Calculated properties

ZrCp2 adsorbed on Al-terminated D023-ZrAl3(110) / rev-vdW-DF2 / shortest bond from adsorbate Zr to surface Al 2.86 Å / shortest bond from adsorbate C to surface Al 2.29 Å / longest Zr-C bond length within the adsorbate 2.85 Å / longest C-C bond length within the adsorbate 1.44 Å